{"compound": "InGa3Al3As7", "space_group": "R3m", "system": "neutral As-on-Al antisite (site 3 of 3), 42-atom cell", "method": "r2SCAN", "cell spin magnetic moment [Bohr magnetons]": 0.000, "highest spin moment of any atom [Bohr magnetons]": 0.000}
{"compound": "hexagonal nickel(IV) oxide", "space_group": "P6₃mc", "system": "two-dimensional crystal, 1 layer thick", "method": "rVV10", "remark": "doubtful: two programs disagree under rVV10", "directional harmonic mean hole mass ⟨1/mh*⟩⁻¹ [m₀]": 4.145}
{"compound": "monoclinic Hf₄SiC₂", "space_group": "P2₁/m", "system": "boron on the carbon site (B(C)), site fraction 1/8", "method": "HSE06", "density of states N(E) averaged over approximately EF ± 0.4 eV [states/eV per atom]": 0.316}
{"compound": "trigonal CoPdCuSn", "space_group": "P3m1", "system": "(112̄0) facet, 3.9 Å thick film", "method": "PBEsol+DMFT", "calculated E_gap [eV]": 0.00}
{"compound": "Al6C3N2", "space_group": "R-3m", "system": "Cr substituting for Al (next to 3 C), 1 in 18", "method": "r2SCAN", "a [angstrom]": 3.255, "lattice parameter c [angstrom]": 39.92, "average bond length at the dopant site (3 nearest neighbors) [angstrom]": 1.903, "ΔV_atom/V_atom [%]": -0.710}
{"compound": "monoclinic Ta₈Ag", "space_group": "C2/m", "method": "r2SCAN", "volume per atom [Å3/atom]": 17.9}
{"compound": "Cu2ZnSnSe4", "space_group": "I-42m", "system": "Sb substituting for Sn, 1 in 4", "method": "HSE06", "remark": "doubtful: it includes the strain energy of another functional's geometry", "energy of substitution [eV]": 1.40}
{"compound": "trigonal Mg₂Al₂Se₃Te₂", "space_group": "P3̄m1", "system": "two-dimensional crystal, 2-layer", "method": "r2SCAN+D3(BJ)", "directional harmonic mean hole mass ⟨1/mh*⟩⁻¹ [m₀]": 0.582}
{"compound": "monoclinic Ge₂SbTe₄", "space_group": "C2/m", "method": "PBEsol", "B0 [GPa]": 38}
{"compound": "orthorhombic La₅Ir₂Sn", "space_group": "Fmmm", "system": "neutral lanthanum vacancy (V(La)) (3-fold site), 32-atom simulation cell, with respect to the elemental phases", "method": "HSE06", "remark": "doubtful: it includes the strain energy of another functional's geometry", "formation energy [eV]": 1.51}
{"compound": "trigonal Ti₅NbCN₅", "space_group": "P3m1", "system": "neutral nitrogen vacancy (V(N)) (site 5 of 5), 48-atom simulation cell, with respect to the elemental phases", "method": "vdW-DF3-opt2", "remark": "doubtful: it includes the strain energy of another functional's geometry", "formation energy [eV]": 3.19}
{"compound": "tetragonal ZrTiNbN₃", "space_group": "I4mm", "method": "optB88-vdW", "density of states N(E) averaged over approximately EF ± 0.4 eV [states/eV per atom]": 0.394}
{"compound": "cubic YMnCo₄", "space_group": "F4̄3m", "system": "neutral antisite cobalt on the yttrium sublattice (Co(Y)), 24-atom simulation cell", "method": "HISS", "remark": "doubtful", "cell spin magnetic moment [Bohr magnetons]": 43.81}
{"compound": "triclinic Y₂C₃N₆", "space_group": "P1̄", "system": "rhodium on the yttrium site (Rh(Y)), site fraction 1/6", "method": "r2SCAN", "calculated largest Eg near the Fermi energy [eV]": 1.031, "calculated E_LUMO − E_HOMO [eV]": 1.031}
{"compound": "hexagonal YH₃O₃", "system": "(0001) facet, 3.5 Å thick film", "method": "PBEsol", "surface energy γ [J m⁻²]": 0.31}
{"compound": "trigonal CsMnBiCl₆", "space_group": "P312", "method": "HSE06", "net spin moment [μB per atom]": 0.56}
{"compound": "Ag6ZnGa", "space_group": "P4/mmm", "system": "neutral H interstitial, 32-atom cell, from the pure elements", "method": "r2SCAN", "formation energy [eV]": 0.83}
{"compound": "rhombohedral FeCo₄", "space_group": "R3̄m", "system": "(0001) facet, 12.0 Å thick film", "method": "PBEsol", "surface energy γ [J m⁻²]": 2.90}
{"compound": "Ti2W2C3", "space_group": "C2/m", "method": "r2SCAN+SOC", "density of states N(E) averaged over approximately EF ± 0.2 eV [states/eV per atom]": 0.333}
{"compound": "rhombohedral Ba₆Ni₅O₁₅", "space_group": "R32", "system": "germanium on the nickel site (Ge(Ni)) (site 3 of 3), site fraction 1/5", "method": "BLYP", "cell spin magnetic moment [Bohr magnetons]": 2, "highest spin moment of any atom [Bohr magnetons]": 1.492}
{"compound": "tetragonal TiCuSn₄", "space_group": "P4/mcc", "system": "(101) facet, 8.4 Å thick film", "method": "PBEsol", "average distance from each atom to its closest neighbor [angstrom]": 2.674, "slab thickness d between the centres of the outermost atoms [angstrom]": 6.814, "shortest interatomic distance [angstrom]": 2.498}
{"compound": "CaSb7Te6", "space_group": "Pm", "system": "close pair", "method": "r2SCAN", "remark": "doubtful", "pair interaction energy (negative = attractive) [eV]": 0.246}
{"compound": "tetragonal Mn₅B₂Ge", "space_group": "I4/mcm", "method": "PBEsol", "ΔEf [eV per atom]": -0.36}
{"compound": "delta-AuSn", "space_group": "P6₃/mmc", "system": "lead on the gold site (Pb(Au)), site fraction 1/16", "method": "r2SCAN", "a [angstrom]": 4.399, "lattice parameter c [angstrom]": 5.635, "average bond length at the dopant site (8 nearest neighbors) [angstrom]": 3.032, "ΔV_atom/V_atom [%]": 2.545}